Simulation summary

Calculations on Ta3Al (Pm-3n) with r2SCAN, from the Fermi surface yield a ⟨ω<sub>p</sub>⟩ of 4.60 eV.

With r2SCAN+U, we obtain for Cd<sub>3</sub>CoFe<sub>8</sub>O<sub>16</sub> (P-4m2, No. 115) a volume per atom of 11.6 Å3/atom.

Calculations on Sr<sub>2</sub>VBr<sub>6</sub> (C2/m, No. 12) with r2SCAN+U+rVV10 (remark: the magnetic order is undecided) yield a maximum local moment m<sub>max</sub> of 2.61 μB, a spontaneous magnetization of 0.13 T and an E(lowest non-FM order) − E(FM) of 0.0 meV per magnetic atom.

Calculations on CaIr<sub>2</sub>P<sub>2</sub> (P3<sub>2</sub>21, No. 154) with r2SCAN+rVV10 yield a magnetic moment per atom of 0.00 μB/atom.